First-principles data

Q: What does r2SCAN give for AlMo(PO4)3 in R-3?
A: The formation energy is -2.43 eV atom⁻¹.

Task: estimate the r2SCAN result for Fe2NiSi3 in P212121.
Answer: average vacancy-set energy 1.02 eV

Task: estimate the r2SCAN result for monoclinic Na2NiGa6Al20O41 in No. 12.
Answer: formation energy -2.90 eV atom⁻¹

Q: What does r2SCAN give for the (1 1 0) surface plane of monoclinic Ag2FeS3 in No. 9 (slab: large)?
A: The *COOH adsorption energy ΔE from r2SCAN is -1.21 eV, the *HCOO adsorption energy ΔE from r2SCAN is 0.02 eV and the adsorption energy of COOH relative to that of HCOO at the r²SCAN level is -1.220 eV.

Task: estimate the r²SCAN, against HSE06's band edges result for interstitial H in KMg2BiTe in Pnnm (remark: relaxed again to a volume 8% larger than its try's).
Answer: depth of the donor charge transition level from the CBM 0.92 eV, ionization energy of the deepest defect level, measured from the nearer band edge 0.70 eV, acceptor level position above Ev 0.70 eV and ΔE_form(H_i, q = +1) at the VBM 0.93 eV

Task: estimate the r2SCAN result for a H interstitial (H_i) in monoclinic FeCo2Ge4 in No. 12.
Answer: change in total magnetic moment of the cell on adding one H atom 1 μB

Task: estimate the r2SCAN result for tetragonal Pt5Ga2Si8 in No. 87.
Answer: shear modulus 38 GPa and E 106 GPa

Q: What does r2SCAN give for MoPt in P4/nmm (no spin)?
A: The formation energy is -0.23 eV atom⁻¹.